First-principles data

Calculations on Ca on Hf's site next to Ta on Hf's site in monoclinic HfO2 in P21/c (charge 0, spin 1/2, about C1 symmetry, nucleus: Hf with 7 O at 1.97 to 2.38 Å, 2.11 Å from the atom with the most spin) with PBEsol on HSE06 geometries (remark: this charge is never the stable one) yield an atomic spin population (Voronoi partitioning) of -0.008 electrons. Calculations on the (F_{C} + C_{Si}) complex in 4H-silicon carbide (4H polytype, charge 0, spin 1/2, on the hexagonal site of Si and the quasi-cubic site of C, about Cs symmetry, nucleus: C with 3 C at 1.57 Å, part of the defect and with the most spin) with r2SCAN on HSE06 geometries (remark: in a test radical the isotropic part was over 25% off the all-electron value) yield a carbon-13 contact hyperfine coupling of 166 MHz and an axial component b of the carbon-13 hyperfine tensor (A∥ = a + 2b) of 67.6 MHz. With harmonic transition-state theory on RPBE//rev-vdW-DF2, we obtain for the reaction Co(iPr-dad)2* → Co(CH3CH(CH3)NCHCNCH(CH3)CH3)(iPr-dad)* + H* on Co/Si-terminated CoSi(100) precovered with 10.2 H per nm² (1.56 nm² cell, iPr-dad: 1,4-diisopropyl-1,4-diazabutadiene) (remark: any barrier to entering the layer is left out; may be too fast, as any rise to the separated fragments isn't counted) a log10(reaction probability per collision from the gas) at 300 °C, site blocking by the layer ignored of -30.3. With DFT-HSE06, we obtain for the Mg_{Ge} defect in alpha-quartz germanium dioxide (charge +2, spin 2, about C1 symmetry, nucleus: Mg with 5 O at 2.00 to 2.24 Å, part of the defect, 3.42 Å from the atom with the most spin) (remark: a lower, rearranged state exists; the ground state is unsure) an e²qQ/h for ²⁵Mg of -12.2 MHz, an electric field gradient asymmetry parameter of 0.29, an atomic spin population (Voronoi partitioning) of -0.007 electrons, an atomic s spin population ρs (PAW sphere) of -0.004 electrons and a net p-electron spin within the atom's projector augmented-wave sphere of -0.004 electrons. Calculations on Bi on Si's site next to a vacancy of Si in diamond cubic Si in Fd-3m (charge -1, spin 1, about C3v symmetry, nucleus: Si with 3 Si at 2.34 to 2.36 Å, with the most spin, mean of 3 alike) with PBEsol on HSE06 geometries yield an atomic spin population (Voronoi partitioning) of 0.276 electrons. With DFT-r2SCAN, we obtain for an In atom (bonded to 4 O and 1 H; to 5 O without the defect; 2.08 Å from the defect) at an O vacancy holding two H (charge +2; as one H on metal and a hydroxyl; the missing O was bonded to 3 In and 1 Zn; nearest metals In at 2.1 Å, In at 2.1 Å, In at 2.6 Å, Zn at 2.9 Å and In at 3.2 Å) in amorphous oxide of In and Zn in the atomic ratio 2:1 (remark: such values missed their lab check, which had only other elements; a learned potential made the glass) a QCC C_Q for In-115 of -159 MHz and a quadrupolar asymmetry parameter ηQ of 0.74. Calculations on Zn-alloyed rock-salt MgO containing 2 Zn in place of Mg per 16 formula units (one quasi-random cell, stress-free, space group Fmmm, pseudocubic axes a ≤ b ≤ c) with DFT-PBEsol (remark: the same calculation in r2SCAN+rVV10 missed its lab check) yield a soft phonon frequency for polarization along a of 372 1/cm, a soft-mode frequency (E ∥ b) of 369 1/cm, a soft-mode frequency ωs in the c direction of 369 1/cm, a fractional soft-mode contribution to ε_ion along a of 0.29, a relative weight of the soft mode in the phonon part of the permittivity (E ∥ b) of 0.15 and a relative contribution of the soft mode to the lattice dielectric constant along c of 0.15. With DFT-HSE06, we obtain for the F_O defect in a-In-Ga-Zn-O with a cation ratio of In:Ga:Zn = 1:2:1 (host O site (original neighbors: Ga 1.84 Å, Zn 1.92 Å, In 2.10 Å), Fermi level: CBM, references: 1/2 F2, 1/2 O2) (remark: a learned potential made the glass; not checked against measurements; one site in one model; includes a lasting rearrangement of the glass) an E_f (q = +1) of -0.83 eV. Calculations on the aqueous conversion of [Ba(HO2)(OH)(H2O)6] (distorted square antiprismatic, singlet, ligand bound by 1 OH, protonated at coordinated O) to [Ba(HO2)(OH)(H2O)5] (dodecahedral, singlet, ligand bound by 1 O and 1 OH, protonated at coordinated O) (balanced by liquid water; ligand, in any protonation state: peroxide) with PBE0-D3(BJ)/SMD//B3LYP-D4 with no outer waters (remark: not checked against measurements) yield a standard Gibbs energy change (ΔG°, 25 °C) of -7.5 kJ mol⁻¹. With r2SCAN+rVV10//rev-vdW-DF2, we obtain for cleavage of Al(CH3)2Cl* into Al(CH3)2* + Cl* on a RuAl(100) slab terminated by Al and pre-covered by 2.5 acac per nm² (1.61 nm² cell, acac: acetylacetonate) (remark: the same calculation in rev-vdW-DF2 missed its lab check on clean surfaces' barriers; the saddle has no imaginary mode on a rigid slab) an activation energy (Ea) relative to the adsorbed reactant state of 0.94 eV. With DFT-r2SCAN, we obtain for Ar migration by the interstitial mechanism in WN in Pm-3m (at rest Ar takes a site of N and pushes that atom out, at the highest saddle for diffusion in three dimensions, Ar next to 6 N and 5 W, host N displaced off the lattice sites) a nearest Ar–N separation of 2.29 angstrom, a nearest Ar–W separation of 2.56 angstrom and an off-center displacement of Ar from the vacancy at the nearest ideal N site of 1.47 angstrom. With B2GP-PLYP-D3(BJ)//ωB97X-D3(BJ), we obtain for the gas-phase dissociative ionization e⁻ + NbF4(NEtMe) → NbF4 + NEtMe⁺ (rearranged) + 2 e⁻ (remark: not checked against measurements) a 0 K thermochemical limit for the reaction of 8.41 eV. Calculations on vacancy-mediated migration of Os in Ru (ruthenium) in P63/mmc, no. 194 (substituting for Ru, as a complex with a vacant Ru site) with RPBE on r2SCAN geometries (remark: not checked against measurements) yield a migration barrier in all three dimensions of 2.49 eV, a maximum saddle-point energy of the dopant-moving jumps, with the lowest dopant–vacancy pair as zero of 2.49 eV and a solute–vacancy binding energy (positive = attractive) of 0.02 eV. Calculations on an added chlorine atom in amorphous Ti42Si8N50 (in one cell, at the highest saddle of the easiest endless path, with nearby atoms Ti 2.24, Ti 2.37, Si 2.44, Ti 2.47, N 2.57 Å away, without zero-point energy) with DFT-r2SCAN (remark: not checked against measurements; a most stable site has a host atom moved to another place, and a lower one may have been missed; for H in metallic glasses such barriers are mostly above the measured ones; a learned potential made the glass) yield an Ea for diffusion of 4.30 eV. Calculations on gaseous MoCl4(thf)2⁻ (quartet, anion of: tetrachlorobis(tetrahydrofuran)molybdenum) with ωB97X-D3(BJ) yield a central atom–ligand distance d(Mo–Cl) of 2.434 angstrom, a central atom–ligand distance d(Mo–O) of 2.143 angstrom, a smallest angle between two Mo–Cl bonds at the same Mo atom of 90 °, a max. bond angle Cl-Mo-Cl of 179 °, a θ_min(Cl–Mo–O) of 89 ° and a largest Cl–Mo–O bond angle of 91 °. With r2SCAN+rVV10, we obtain for the etch step SF6(g) → 2 F (each on 1 In) + SF4 (near the surface, with no covalent bond to it) (SF6 breaking its S-F bond) on adsorbate-free InP(110) (1.47 nm² surface cell) (remark: its electronic state is in doubt) a ΔZPE of reaction (separated reactants → product) of -0.16 eV. With DFT (LDA), we obtain for a bilayer of GaSe-type Ga2SSe (S-Ga-Ga-Se from the bottom) on PtSe2 sliding from AbC AbbA to AbC BccB stacking (stacking notation starts at the bottom, capitals mark anions, common in-plane lattice imposed on the layers) (remark: not checked against measurements) a lattice const. of 3.648 angstrom, a change in electrostatic potential difference across the slab (vacuum above minus vacuum below) of -112.2 mV, a magnitude of ΔP_2D/2 on switching (out-of-plane dipole per unit area) of 0.497 pC/m, an energy barrier to sliding out of AbC AbbA stacking of 26.07 meV per unit cell, a ΔE/A for sliding out of AbC AbbA stacking of 2.263 meV/Å² and a ΔE_slide out of AbC BccB stacking of 14.08 meV per unit cell. Calculations on a lone Cl ad-atom directly on GaN(10-10), with no layer in between with rev-vdW-DF2 (remark: not checked against measurements) yield an E_ads (vs. isolated atom, negative = bound) of -2.648 eV. Calculations on the (Sn_{Si} + S_{O}) complex in low quartz (silica) (charge +1, spin 1/2, about C1 symmetry, nucleus: Sn with 3 O at 1.88 to 1.91 Å and 1 S at 2.45 Å, part of the defect, 2.45 Å from the atom with the most spin) with DFT-HSE06 (remark: the isotropic part lacks core polarization) yield an isotropic component of the tin-119 hyperfine tensor of 171 MHz and an axial component b of the tin-119 hyperfine tensor (A∥ = A_iso + 2b) of 10.2 MHz. With B3LYP-D4/C-PCM, we obtain for the fourth transition state in the aqueous oxidation of the Al-P bond of Al(OH)2(H2O)-PH2 (a cluster model of AlP) by H2O2 (3 further explicit waters, etchant at 1 mol/L, multistep oxidation; at this point: P-O forms, Al-P breaks, O-O breaks and H transfer) an Al–P distance to the leaving group of 2.843 angstrom and a magnitude of the imaginary vibrational frequency of 564 1/cm. With RPBE//rev-vdW-DF2, we obtain for the reaction CH3N* → CH2N* + H* on Al-terminated D023-ZrAl3(110) an activation energy (Ea) relative to the adsorbed reactant state of 1.18 eV. Calculations on the reaction NiCp2* + O* → Ni(Cp)* + cyclo[CH(O)CHCHCHCH]* on Ni(111) with r2SCAN+rVV10//rev-vdW-DF2 (remark: this method puts whole depositions too far uphill) yield a reaction energy for separately adsorbed reactants and products of -0.73 eV. Calculations on wurtzite AlN co-doped with Ca (8.33% of cation sites) and Hf (8.33% of cation sites) ((0001)-oriented film at +1% epitaxial strain, biaxial, one Al40Ca4Hf4N48 special quasirandom structure, uniform switching through the hexagonal layered (h-BN-type) phase) with DFT-r2SCAN (remark: the same calculation in r2SCAN+rVV10 missed its lab check; real films switch at far lower fields) yield an Ec,int from the path's maximum slope, forward direction of 28.0 MV/cm and an intrinsic switching field from the maximum slope of the energy path, backward of 26.6 MV/cm. Calculations on the reaction Mo(N(CH3)2)4* → Mo(N(CH3)2)3* + N(CH3)2* on Mo(321) precovered with 10.8 H per nm² (1.67 nm² cell) with RPBE//rev-vdW-DF2 (remark: the reactant is unbound in this method, so this means little) yield an activation energy (Ea) relative to the adsorbed reactant state of 0.35 eV. Calculations on a Cl atom (bonded to Si; accepting 2 H bonds from O; one of 2 alike) of intact adsorbed SiH2Cl2 on OH-terminated AlN(0001) with H2O replacing OH on one in four of the top Al atoms (surface coverage 1.00 nm⁻²) with PBEsol ΔSCF on r2SCAN+rVV10 geometries (remark: its lab check passed, but had no case like this; the slab has an unscreened polarization field; the surface is metastable, as it has a lower form; the slab's own field lowers the top's lines by roughly 0.55 eV against the substrate's; at best metastable, as a reacted form is lower; a bond of the surface opens) yield a BE(Cl 2p3/2) relative to E_vac of the surface prior to adsorption (single-line experimental calibration) of 203.24 eV. With rev-vdW-DF2, we obtain for Si2Cl6 on Si-terminated IrSi(011) (cell axes b < a < c) pre-covered with 5.1 F/nm² (surface cell area 1.57 nm²) a net Bader charge of the adsorbate of 0.10 e, a ΔΦ (after minus before adsorption) of -0.40 eV and an upper end of the adsorbate's harmonic vibrational spectrum of 584 1/cm. With LAK on r2SCAN geometries, we obtain for a Ga atom (bonded to 5 O; 3.81 Å from the defect) at interstitial H (charge -1; as a hydroxyl; nearest metals Ga at 2.5 Å, Zn at 2.5 Å, Ga at 2.5 Å, Ga at 2.7 Å and Ga at 2.8 Å) in amorphous oxide of Ga and Zn in the atomic ratio 2:1 (remark: such values missed their lab check; a learned potential made the glass; metals trap two of the electrons; the sign means little, as η is near 1) a C_Q(⁷¹Ga) of 18.2 MHz. With rev-vdW-DF2, we obtain for AlH3(N(CH3)3) adsorbed on Al/Ir-terminated IrAl(110) precovered with 9.8 F per nm² (surface cell area 1.02 nm²) (remark: the surface itself rearranges; a bond is so stretched that an adsorbate may be little more than its pieces; the layer rearranges into a lower form than its reference; it may split as it lands; the layer has a lower arrangement that the search missed; the search may have missed a lower arrangement of the layer; may include a further rebuilding of the surface) a smallest bond length between Al of the adsorbate and Ir of the surface of 2.52 angstrom, a shortest Al-Al bond length at the adsorbate/surface interface of 2.75 angstrom, a smallest bond length between H of the adsorbate and Ir of the surface of 1.64 angstrom, a smallest bond length between H of the adsorbate and Al of the surface of 1.76 angstrom, a d(Al–N) in the adsorbate of 2.01 angstrom and a largest C-N bond length inside the adsorbate of 1.50 angstrom. Calculations on the protolytic elimination of HCl from Rh(OH)2Cl + H2O to form Rh(OH)3 in the gas phase with ωB97M-V//ωB97X-D3(BJ) yield a ratio of the Eckart tunneling-corrected to the uncorrected rate constant for the highest TS at 100 °C of 1, a ratio of the Eckart tunneling-corrected to the uncorrected rate constant for the highest TS at 200 °C of 1, a ratio of the Eckart tunneling-corrected to the uncorrected rate constant for the highest TS at 300 °C of 1 and a ratio of the Eckart tunneling-corrected to the uncorrected rate constant for the highest TS at 400 °C of 1. With B2GP-PLYP-D3(BJ)//ωB97X-D3(BJ), we obtain for the gas-phase dissociation Pt(CO)3(SMe2) → Pt(CO)2(SMe2) + CO (remark: not checked against measurements) a 0 K bond dissociation energy of 0.78 eV. With rev-vdW-DF2, we obtain for (CH3)2NNH2* → N(CH3)2* + NH2* over Rh(111) precovered with acetylacetonate at 1.9 nm⁻² (1.57 nm² cell, acac: acetylacetonate) (remark: this method missed its lab check on clean surfaces' barriers; any barrier to entering the layer is left out) a transition-state level on the energy profile, with the gas-phase reactant as zero of -1.17 eV. Calculations on the Zn_{i} defect in 3R-molybdenum disulfide with DD-RSH-CAM (remark: a lower state may be missing; a less sure level; may be too deep; this method missed its lab check) yield a donor ionization energy (+/0) of 0.38 eV.